| crystal | space group | functional | result |
|---|---|---|---|
| Tl₃WBr₂Cl₆ | No. 2 | r2SCAN+U+rVV10 | size of the spin moment per tungsten atom with spin-orbit interaction included 0.65 μ_B; total spin magnetic moment with spin-orbit coupling 0.97 μB per formula unit |
| VCoIrAl | F-43m | r²SCAN | size of the spin moment per vanadium atom with spin-orbit interaction included 0.49 μ_B; size of the spin moment per cobalt atom with spin-orbit interaction included 1.60 μ_B; total spin magnetic moment with spin-orbit coupling 2.00 μB per formula unit |
| MgMn$_2$Sb$_4$O$_{12}$ | P1 | r2SCAN+U | size of the spin moment per manganese atom with spin-orbit interaction included 4.14 μ_B |
| RbAuPuTe$_3$ | Cmcm | r2SCAN+rVV10 | size of the spin moment per plutonium atom with spin-orbit interaction included 4.36 μ_B |
| ScPuS$_3$ | Pnma | r²SCAN | size of the spin moment per plutonium atom with spin-orbit interaction included 4.54 μ_B; total spin magnetic moment with spin-orbit coupling 4.84 μB per formula unit |
| Nb8Co2RhSb4 | I-42m | r²SCAN | size of the spin moment per cobalt atom with spin-orbit interaction included 1.05 μ_B |
| KCr2ThO8 | C2 | r2SCAN+U | size of the spin moment per chromium atom with spin-orbit interaction included 0.42 μ_B; total spin magnetic moment with spin-orbit coupling 1.00 μB per formula unit |
| Li$_2$ScNpSe$_4$ | P2/m | r²SCAN | size of the spin moment per neptunium atom with spin-orbit interaction included 3.51 μ_B; total spin magnetic moment with spin-orbit coupling 3.88 μB per formula unit |
| CrCoPt$_6$ | P4/mmm | r²SCAN | size of the spin moment per chromium atom with spin-orbit interaction included 3.25 μ_B; size of the spin moment per cobalt atom with spin-orbit interaction included 2.31 μ_B |
| RaFeCl$_4$ | I4$_1$22 | r2SCAN+U+rVV10 | size of the spin moment per iron atom with spin-orbit interaction included 3.51 μ_B |
| MnPt$_3$Zn$_2$ | P4/mmm | r²SCAN | size of the spin moment per manganese atom with spin-orbit interaction included 4.03 μ_B |
| Sr$_2$YbIrO$_6$ | P2$_1$/c | r²SCAN | size of the spin moment per ytterbium atom with spin-orbit interaction included 0.80 μ_B; size of the spin moment per iridium atom with spin-orbit interaction included 0.77 μ_B; total spin magnetic moment with spin-orbit coupling 2.67 μB per formula unit |
| Ra$_2$AmF$_8$ | C2/m | r²SCAN | size of the spin moment per americium atom with spin-orbit interaction included 4.34 μ_B; total spin magnetic moment with spin-orbit coupling 4.84 μB per formula unit |
| NaYb(CO$_3$)$_2$ | Pmc2$_1$ | r²SCAN | size of the spin moment per ytterbium atom with spin-orbit interaction included 0.78 μ_B |
| Rb₂LiUS₄ | No. 10 | r2SCAN+rVV10 | size of the spin moment per uranium atom with spin-orbit interaction included 1.06 μ_B |
| TaV$_2$Mo | P4/mmm | r²SCAN | size of the spin moment per vanadium atom with spin-orbit interaction included 0.41 μ_B |
| HfFeIrGa | F$\bar{4}$3m | r²SCAN | size of the spin moment per iron atom with spin-orbit interaction included 1.06 μ_B |
| Na$_2$MgPuS$_4$ | P2/m | r²SCAN | size of the spin moment per plutonium atom with spin-orbit interaction included 3.75 μ_B |
| KGaUBr$_6$ | P$\bar{3}$1c | r2SCAN+U | size of the spin moment per uranium atom with spin-orbit interaction included 1.86 μ_B; total spin magnetic moment with spin-orbit coupling 1.90 μB per formula unit |
| TlCuPuBr$_6$ | C2/c | r2SCAN+U+rVV10 | size of the spin moment per plutonium atom with spin-orbit interaction included 3.94 μ_B |
| BaCo$_2$Sn$_2$O$_7$ | C2/m | r2SCAN+U | size of the spin moment per cobalt atom with spin-orbit interaction included 2.59 μ_B |
| PuOF | P4/nmm | r2SCAN+U | size of the spin moment per plutonium atom with spin-orbit interaction included 4.24 μ_B |
| NbMn$_3$Pt$_{12}$ | P4/mmm | r²SCAN | size of the spin moment per manganese atom with spin-orbit interaction included 4.10 μ_B |
| La3AlSn | C2/m | r²SCAN | size of the spin moment per lanthanum atom with spin-orbit interaction included 0.15 μ_B; total spin magnetic moment with spin-orbit coupling 1.16 μB per formula unit |